Computed values

With HSE06, we obtain for Al₄ScSb₃P₂ (space group No. 1) (remark: doubtful: it includes the strain energy of another functional's geometry) an E_mix (ref. ScAl₄P₅ and ScAl₄Sb₅, both I4̄) of 40.81 meV atom⁻¹.
Calculations on Al₄ScSb₄P (space group No. 82) with HSE06 (remark: doubtful: it includes the strain energy of another functional's geometry) yield an E_mix (ref. ScAl₄P₅ and ScAl₄Sb₅, both I4̄) of 37.14 meV atom⁻¹.